Calculated properties

DFT-LDA predicts that zinc blende AlN with Zn on 25% of the cation sites and V on 12.5% of the cation sites (stress-free, one quasi-random Al30Zn12V6N48 cell) (remark: not checked against measurements) has a lattice constant a of 4.393 Å. r2SCAN+rVV10 predicts that wurtzite AlN with Sc on 16.7% of the cation sites ((0001) film at +3% biaxial strain, one quasi-random Al40Sc8N48 cell) (remark: not checked against measurements) has a lattice constant a of 3.275 Å and a lattice constant c of 4.850 Å. DFT-LDA predicts that Pca2_1 HfO2:(Al,Ti) with 6.25% Al and 3.12% Ti on the cation sublattice and 1.56% charge-compensating V_O on the O sublattice (fully relaxed Hf29Al2TiO63 supercell, one special quasi-random structure) (remark: not checked against measurements) has a lattice constant a of 5.170 Å, a lattice constant b of 4.946 Å and a lattice constant c of 4.984 Å. r2SCAN meta-GGA gives wurtzite Al0.67Sc0.33N doped with 16.7% Gd on the cation sites (fully relaxed Al24Sc16Gd8N48 supercell, one special quasi-random structure) (remark: not checked against measurements) a lattice constant a of 3.405 Å and a lattice constant c of 5.084 Å. RPBE predicts that Ir (Fm-3m, cubic) (P = 4 GPa, hydrostatic and constant) has a lattice constant a of 3.870 Å. r2SCAN+rVV10 gives anatase TiO2 with 2 Ga for Ti and 2 Sb for Ti in 8 formula units (lowest arrangement found, stress-free, space group P2, the ideal anatase cell's axes a ≤ b) (remark: not checked against measurements) a lattice constant a of 3.818 Å, a lattice constant b of 3.818 Å, a lattice constant c of 9.658 Å, a volume per formula unit of 35.19 Å³ and a largest deviation of a cell angle from 90° of 0.3 degrees. r2SCAN meta-GGA gives zinc-blende AlN co-doped with 4.17% Ti on the cation sublattice and 4.17% C on the anion sublattice (fully relaxed Al46Ti2C2N46 supercell, one special quasi-random structure) (remark: not checked against measurements) a lattice constant a of 4.388 Å. r2SCAN meta-GGA predicts that polar orthorhombic (Pca21) Hf0.5Zr0.5O2 with Er on 6.25% of the cation sites and compensating vacancies on 1.56% of the O sites ((111) film at +2% biaxial strain, one quasi-random Hf15Zr15Er2O63 cell) (remark: not checked against measurements) has a lattice constant a of 5.318 Å, a lattice constant b of 5.110 Å and a lattice constant c of 5.138 Å. DFT-LDA gives rock salt-type GaN:Ca,Ta (33.3% Ca, 16.7% Ta, relative to all cations) (fully relaxed Ga24Ca16Ta8N48 supercell, one special quasi-random structure) (remark: not checked against measurements) a lattice constant a of 4.509 Å. DFT (PBEsol) gives rock-salt MgO ((001) film at +1% biaxial strain, space group I4/mmm, pseudocubic axes a ≤ b) (remark: not checked against measurements) a lattice constant a of 4.253 Å, a lattice constant b of 4.253 Å, a lattice constant c of 4.186 Å and a volume per formula unit of 18.92 Å³. r2SCAN meta-GGA gives wurtzite Al0.67Sc0.33N doped with 8.33% Ga on the cation sites ((0001) film, ε_xx = ε_yy = -1%, single SQS cell (Al28Sc16Ga4N48)) (remark: not checked against measurements) a lattice constant a of 3.236 Å and a lattice constant c of 5.097 Å. r2SCAN+rVV10 predicts that polar orthorhombic HfO2 (space group 29) with a cation-site Si fraction of 6.25% ((001) film, ε_xx = ε_yy = -1%, single SQS cell (Hf30Si2O64)) (remark: not checked against measurements) has a lattice constant a of 5.217 Å, a lattice constant b of 4.938 Å and a lattice constant c of 5.046 Å. DFT (PBEsol) gives perovskite SrTiO3 with 1 Ca for Sr in 8 formula units (stress-free, space group P1, pseudocubic axes a ≤ b ≤ c) (remark: not checked against measurements) a lattice constant a of 3.877 Å, a lattice constant b of 3.878 Å, a lattice constant c of 3.893 Å, a volume per formula unit of 58.53 Å³ and a mean bond angle at the anions that join octahedra of 167.9 degrees. r2SCAN meta-GGA gives wurtzite Al0.75Sc0.25N doped with O (12.5% of anion sites), charge-compensated by cation vacancies (4.17% of cation sites) (fully relaxed Al34Sc12N42O6 supercell, one special quasi-random structure) (remark: not checked against measurements) a lattice constant a of 3.232 Å and a lattice constant c of 4.986 Å. r2SCAN meta-GGA gives wurtzite Al0.67Sc0.33N with B on 16.7% of the cation sites ((0001) film at -2% biaxial strain, one quasi-random Al24Sc16B8N48 cell) (remark: not checked against measurements) a lattice constant a of 3.156 Å and a lattice constant c of 4.970 Å. DFT (PBEsol) gives polar orthorhombic (Pca21) ZrO2 with Mg on 3.12% of the cation sites and compensating vacancies on 1.56% of the O sites ((111) film at +3% biaxial strain, one quasi-random Zr31MgO63 cell) (remark: not checked against measurements; the polar phase is strongly distorted) a lattice constant a of 5.281 Å, a lattice constant b of 5.123 Å and a lattice constant c of 5.116 Å.